Crystal & Space group & Theory & Remark & Highest optical phonon frequency at Γ [cm^-1] \\
\hline
TaNb2V2N5 & P3m1 & DFT-PBEsol & without LO-TO splitting & 646 \\